| compound | symmetry | functional | electron-phonon coupling λ, with spin-orbit coupling |
|---|---|---|---|
| Ca2HgGa | Fm-3m | linear response in PBEsol, with spin-orbit coupling | 0.50 |
| LuAgPb | F-43m | linear response in PBEsol, with spin-orbit coupling | 0.10 |
| Li$_{2}$AgPb | F-43m | linear response in PBEsol, with spin-orbit coupling | 0.48 |
| TaNb | Pm-3m | linear response in PBEsol, with spin-orbit coupling | 1.09 |
| ThPb$_{3}$ | Pm-3m | linear response in PBEsol, with spin-orbit coupling | 0.80 |
| ReTc$_{3}$ | Pm-3m | linear response in PBEsol, with spin-orbit coupling | 1.12 |
| cubic Laves phase LaPt$_{2}$ | - | linear response in PBEsol, with spin-orbit coupling | 0.22 |
| PaAs | Fm-3m | linear response in PBEsol, with spin-orbit coupling | 0.080 |